Computed values

According to PBEsol, Al2CO (space group R-3m) has an effective mass of electrons of 0.28 m_e.
According to revTPSS, RbPbSbBr<sub>6</sub> (space group P312, no. 149) has an effective mass of electrons of 0.70 m_e.
According to SG4, Cd<sub>3</sub>Be<sub>2</sub>S<sub>4</sub>Se (space group R3m, no. 160) has an effective mass of electrons of 0.16 m_e.
At the GLLB-SC level, Hf<sub>2</sub>N<sub>2</sub>Se (space group Immm, no. 71) (remark: doubtful) shows an effective mass of electrons of 0.52 m_e.
At the LDA level, YMoN3 (space group P21/m) shows an effective mass of electrons of 0.78 m_e.
According to TASK, InGaB2N4 (space group I-42m) has an effective mass of electrons of 0.28 m_e.
According to PBEsol, LiIn<sub>4</sub>F<sub>5</sub> (space group I4/m, no. 87) has an effective mass of electrons of 0.24 m_e.
According to optB88-vdW, Cs<sub>2</sub>SrSn<sub>2</sub>Se<sub>2</sub>S<sub>2</sub> (space group C2/m, no. 12) (remark: doubtful) has an effective mass of electrons of 0.52 m_e.
At the PBEsol+SOC level, CsKNa<sub>2</sub>Te<sub>2</sub> (space group P4mm, no. 99) shows an effective mass of electrons of 0.22 m_e.
According to r2SCAN, MgHgSn<sub>2</sub>As<sub>2</sub>P<sub>2</sub> (space group C2, no. 5) has an effective mass of electrons of 0.05 m_e.
At the PBEsol+D3 level, Ba3Se2Te (space group P-3m1) shows an effective mass of electrons of 0.36 m_e.
According to r2SCAN, GaAlTe<sub>3</sub> (space group Cc, no. 9) has an effective mass of electrons of 0.50 m_e.
At the r²SCAN+D3(BJ) level, K<sub>2</sub>LaYO<sub>4</sub> (space group P2/m, no. 10) (remark: doubtful) shows an effective mass of electrons of 0.74 m_e.
According to AM05, Ca4SrO5 (space group I4/m) (remark: doubtful) has an effective mass of electrons of 0.55 m_e.
At the GLLB-SC level, ordered Mg<sub>0.5</sub>Hg<sub>0.5</sub>S (space group P-4m2, no. 115) shows an effective mass of electrons of 0.21 m_e.
At the PBEsol level, MgZrIrGa (space group F-43m, no. 216) shows an effective mass of electrons of 1.44 m_e.
At the LDA level, Bi<sub>2</sub>TlO<sub>4</sub>F (space group C2/m, no. 12) shows an effective mass of electrons of 0.52 m_e.
According to HLE17, CsCdTlCl<sub>6</sub> (space group P312, no. 149) has an effective mass of electrons of 1.99 m_e.
According to HSE06, Al3GaPSb3 (space group Amm2) has an effective mass of electrons of 0.10 m_e.
At the r2SCAN level, ordered Sc<sub>0.875</sub>In<sub>0.125</sub>N (space group I4/mmm, no. 139) shows an effective mass of electrons of 0.28 m_e.
At the r2SCAN level, Al4AsSb3 (space group Pmm2) shows an effective mass of electrons of 0.22 m_e.
At the mBEEF level, ScGaAl2N4 (space group Cmmm) shows an effective mass of electrons of 0.58 m_e.
At the mBJ level, Mg<sub>2</sub>Cd<sub>3</sub>S<sub>4</sub>Se (space group R3m, no. 160) shows an effective mass of electrons of 0.28 m_e.
At the HLE17 level, ordered Mg<sub>0.6</sub>Zn<sub>0.4</sub>Se (space group I-4m2, no. 119) shows an effective mass of electrons of 0.23 m_e.